Calculated properties

We ran optB88-vdW on ordered ZrS0.2Se1.8 (P3m1) and found that its theoretical band gap is 0.4 eV. When Pd3Ni4 (Imm2) (spins ferromagnetic) is calculated with HSE06, the theoretical band gap is 0.0 eV. When Ga2InPAs2 (P3m1) is calculated with LAK, the theoretical band gap is 1.0 eV. When LaZn4 (Cmcm) (+3.6% shear strain between [001] and [100]) is calculated with r2SCAN, the theoretical band gap is 0.0 eV. When W2CoCuAl4 (R-3m) is calculated with HSE06, the theoretical band gap is 0.0 eV. We ran HSE06 on Sr2GeO4 (Fddd) and found that its theoretical band gap is 5.2 eV. We ran HSE06 on RuGaH6 (R-3) (remark: doubtful: it relaxed to a cell whose proportions differ from the given one's by over 8%) and found that its theoretical band gap is 1.0 eV. We ran PBEsol on Cs3SeO4F (I4/mcm) and found that its theoretical band gap is 4.2 eV. We ran HSE06 on Fe7Pd9 (I4/mmm) (+0.5% biaxial strain in the (110) plane) (remark: not the ground state) and found that its theoretical band gap is 0.0 eV. When Cd2GaBiO6 (R3) is calculated with HSE06, the theoretical band gap is 1.5 eV. Experiment gives unstrained ZnS (phase not stated) a band gap of 3.6 eV (bulk). When 10H-ZnS (P63mc) (+2.25% shear strain between [11-20] and [1-100]) is calculated with PBE0 (remark: doubtful: the k-mesh, or the interpolation on it, may be too coarse), the theoretical band gap is 4.0 eV. We ran HSE06+D3(BJ) on C7H12Cl6N6O6 (C2) and found that its theoretical band gap is 5.6 eV. When Sr2Zn3Al5 (P-4m2) (+3% biaxial strain in the (110) plane, other dimensions held) is calculated with HSE06, the theoretical band gap is 0.0 eV. When SrMg2La (Fm-3m) is calculated with HSE06, the theoretical band gap is 0.0 eV. We ran HSE06 on Ba2Bi2O7 (C2/m) (-1.2% biaxial strain in the (010) plane) and found that its theoretical band gap is 2.6 eV. When Co2Pt2PdNi (P4mm) (-1.5% biaxial strain in the (001) plane) is calculated with r2SCAN, the theoretical band gap is 0.0 eV. When AuScSe2 (P3m1) (on the lattice of AgScSe2) is calculated with PBEsol, the theoretical band gap is 0.6 eV. When Fe2Si (P-62m) is calculated with WC, the theoretical band gap is 0.0 eV. We ran B1WC on C7H9N (C2/c) (at 1.5 GPa) and found that its theoretical band gap is 4.7 eV. When YSn3 (Pm-3m) (on the lattice of USn3) is calculated with HSE06, the theoretical band gap is 0.0 eV. We ran LDA on TaW3Ir2 (Cmmm) and found that its theoretical band gap is 0.0 eV. When Cu2HPSe4 (P1) (on the lattice of Cu2HPS4) is calculated with HSE06, the theoretical band gap is 1.4 eV. When AlBN2 (Pmm2) (at 2 GPa) is calculated with LDA, the theoretical band gap is 2.8 eV. We ran PBEsol on Pb2SnMgTe4 (C2/m) and found that its theoretical band gap is 0.3 eV. When Ba2GaNbO6 (P4/mmm) (-2.4% uniaxial strain along [100]) is calculated with r2SCAN, the theoretical band gap is 1.0 eV. In the lab, unstrained Bi2Sn2O7 (phase not stated) shows an optical gap of 2.75 eV (Tauc plot, hydrothermal powder, UV-vis diffuse reflectance). We ran HSE06 on pyrochlore Bi2Sn2O7 (Fd-3m) (+2% biaxial strain in the (110) plane) and found that its theoretical band gap is 3.8 eV. When C5H5NO3S (P21/c) is calculated with TASK, the theoretical band gap is 3.5 eV. We ran HSE06 on Sc4BiSe3 (I4/mmm) and found that its theoretical band gap is 0.0 eV. We ran HSE12s on VPt2S6 (P-3m1) (at 2 GPa) and found that its theoretical band gap is 0.0 eV. When Ti2CdBr4 (C2/m) is calculated with HSE03, the theoretical band gap is 0.0 eV. Measurements on URh2Ge2 (phase not stated) find a band gap of 0 eV (a metal, no gap). We ran HSE12s on URh2Ge2 (I4/mmm) and found that its theoretical band gap is 0.0 eV. When TiNb2Pt4Al (R-3m) (on the lattice of TiNb2Ru4Al) is calculated with WC, the theoretical band gap is 0.0 eV.